Pb3O4 (#135), P incorporated on the O sublattice (P(O)) (site 2 of 2), 1 in 16 by mBEEF => net spin magnetic moment per cell 0.999 μB, maximum site-projected spin moment 0.338 μB
GaAl6P3As4 (#44), neutral Ga on the As site (Ga(As)) (site 4 of 4), 28-atom cell by vdW-DF (remark: doubtful: the moment doesn't fit the electron count, so bands are partly filled on this k-mesh) => net spin magnetic moment per cell 1 μB, maximum site-projected spin moment 0.333 μB
tetragonal SrTiO3 (I4/mcm), Co substituting for Ti, 1 in 8 by PBEsol+SOC => net spin magnetic moment per cell 0.988 μB, maximum site-projected spin moment 0.695 μB, largest absolute orbital contribution to an atom's magnetic moment 0.391 μB
chalcopyrite-type AgFeS2, Pb incorporated on the Ag sublattice (Pb(Ag)), 1 in 16 by vdW-DF-cx (remark: doubtful) => net spin magnetic moment per cell 0.096 μB, maximum site-projected spin moment 3.165 μB
Ga2Al4AsSb5 (#156), Pb incorporated on the Al sublattice (Pb(Al)) (site 2 of 4), 1 in 16 by r2SCAN (remark: doubtful: the moment doesn't fit the electron count, so bands are partly filled on this k-mesh) => net spin magnetic moment per cell 0.556 μB, maximum site-projected spin moment 0.063 μB
ScGa4Al3N8 (#8), neutral Al vacancy (V(Al)) (site 1 of 3), 32-atom cell by r²SCAN+D3(BJ) (remark: doubtful: the cell, or its vacuum, may be too small for this result) => net spin magnetic moment per cell 1 μB, maximum site-projected spin moment 0.310 μB
BaTl2S2 (#166), Zn incorporated on the Tl sublattice (Zn(Tl)), 1 in 14 by LDA => net spin magnetic moment per cell 0.990 μB, maximum site-projected spin moment 0.209 μB
In4Ga3As6Sb (#160), neutral Sb on the In site (Sb(In)) (site 4 of 4), 42-atom cell by LDA (remark: doubtful) => net spin magnetic moment per cell 0.227 μB, maximum site-projected spin moment 0.068 μB
Cd4Zn2Se5Te (#8), neutral Zn vacancy (V(Zn)) (next to 3 Se and 1 Te), 36-atom cell by PBEsol (remark: doubtful: the moment doesn't fit the electron count, so bands are partly filled on this k-mesh) => net spin magnetic moment per cell 0.754 μB, maximum site-projected spin moment 0.127 μB
Ga4Al2N5P (#146), neutral N vacancy (V(N)) (site 1 of 3), 24-atom cell by PBEsol => net spin magnetic moment per cell 0.998 μB, maximum site-projected spin moment 0.067 μB
ilmenite-type ZnSnO3 (R-3), Cu substituting for Sn, 1 in 8 by r2SCAN => net spin magnetic moment per cell 1 μB, maximum site-projected spin moment 0.605 μB
Fr2HCl (#166), Ba incorporated on the Fr sublattice (Ba(Fr)), 1 in 14 by r²SCAN+D3(BJ)-ATM (remark: doubtful: the moment doesn't fit the electron count, so bands are partly filled on this k-mesh) => net spin magnetic moment per cell 0.750 μB, maximum site-projected spin moment 0.020 μB
LiFeO3 (#148), neutral Li on the Fe site (Li(Fe)), 40-atom cell by PBEsol+SOC => net spin magnetic moment per cell 2.997 μB, maximum site-projected spin moment 2.063 μB, largest absolute orbital contribution to an atom's magnetic moment 0.005 μB
TlMnAsI6 (P312), neutral As interstitial, 27-atom cell by LDA => net spin magnetic moment per cell 14 μB, maximum site-projected spin moment 4.513 μB
ZnO2 (#205), Ir incorporated on the Zn sublattice (Ir(Zn)), 1 in 8 by N12 => net spin magnetic moment per cell 0.999 μB, maximum site-projected spin moment 0.085 μB
W2VSnS8 (#8), Ta incorporated on the W sublattice (Ta(W)) (site 1 of 2), 1 in 4 by HSE12s => net spin magnetic moment per cell 3.246 μB, maximum site-projected spin moment 1.730 μB
RaMnTeO6 (#149), neutral interstitial Ra (Ra(i)), 27-atom cell by PBEsol => net spin magnetic moment per cell 7.03 μB, maximum site-projected spin moment 2.185 μB
ThFe4P12 (Im-3), neutral P vacancy, 34-atom cell by TPSS (remark: doubtful: the moment doesn't fit the electron count, so bands are partly filled on this k-mesh) => net spin magnetic moment per cell 0.541 μB, maximum site-projected spin moment 0.165 μB
Ba2TaRuO6 (#225), Sb incorporated on the Ta sublattice (Sb(Ta)), 1 in 4 by HSE06 => net spin magnetic moment per cell 4 μB, maximum site-projected spin moment 0.839 μB
MgS (Pmmn), neutral Mg vacancy (site 2 of 2), 72-atom cell by PBEsol => net spin magnetic moment per cell 2 μB, maximum site-projected spin moment 0.367 μB
HfGeO4 (#88), Mg incorporated on the Hf sublattice (Mg(Hf)), 1 in 4 by GAM => net spin magnetic moment per cell 1.999 μB, maximum site-projected spin moment 0.207 μB
orthorhombic MgSiO3 perovskite, Bi incorporated on the Mg sublattice (Bi(Mg)), 1 in 8 by LDA => net spin magnetic moment per cell 0.945 μB, maximum site-projected spin moment 0.520 μB
MgCd3Zn2Se6 (Cm), As substituting for Se (site 4 of 6), 1 in 18 by TM => net spin magnetic moment per cell 1 μB, maximum site-projected spin moment 0.218 μB
AgNCO (#11), Se incorporated on the N sublattice (Se(N)), 1 in 12 by r²SCAN+D3(BJ) => net spin magnetic moment per cell 1 μB, maximum site-projected spin moment 0.193 μB